Compound; Method; Remark; ΔE per atom for adding monolayer 1 from unstrained bulk metal (< 0 for wetting) [eV]; Layer 2 addition energy per atom, relative to the equilibrium bulk metal [eV]; Layer 3 addition energy per atom, relative to the equilibrium bulk metal [eV]; Surface energy change Δγ at 1 ML, with the film metal referenced to its bulk [J m⁻²]; First-layer binding energy per atom with respect to isolated gas-phase atoms (positive if bound) [eV]; Energy per atom to bury the first monolayer beneath the top substrate layer [eV]
Pd(110) substrate with a pseudomorphic Ta coating; r²SCAN+rVV10; "this method missed its lab check on wetting; the program warned about an electronic state; the slab's magnetism may be an artefact"; 0.02; 0.20; 0.07; 0.03; 8.28; -1.23